With PBEsol on r2SCAN geometries, we obtain for Cr(i) diffusion in cubic W (#223) (remark: not checked against measurements) a solution energy at the highest saddle (against bulk Cr) of 6.38 eV.
With r2SCAN meta-GGA, we obtain for Rh(i) diffusion in cubic Nb (#229) (remark: not checked against measurements) a solution energy at the highest saddle (against bulk Rh) of 1.95 eV.
With r2SCAN meta-GGA, we obtain for Li migration by the interstitial mechanism in Hf (P63/mmc) (remark: not checked against measurements) a solution energy at the highest saddle (against bulk Li) of 3.14 eV.
With optB86b-vdW on r2SCAN geometries, we obtain for Zn(i) diffusion in tetragonal Ta (#136) (remark: not checked against measurements) a solution energy at the highest saddle (against bulk Zn) of 3.65 eV.